{"formula": "amorphous SiO2 with 4.1 OH per nm²", "case": "reaction O-H* + SiH2(NEt2)2 → O-SiH(NEt2)2* + H2 (first ligand exchange), 1.45 nm² cell", "xc": "r²SCAN+rVV10", "remark": "one patch of a glass that a learned potential made", "highest occupied level of the slab (before the step, relative to vacuum) [eV]": -8.14, "lowest unoccupied level of the slab (before the step, relative to vacuum) [eV]": -1.94, "change in the cell's outward dipole (at the transition state, from the surface before the step) [e Å]": 0.24}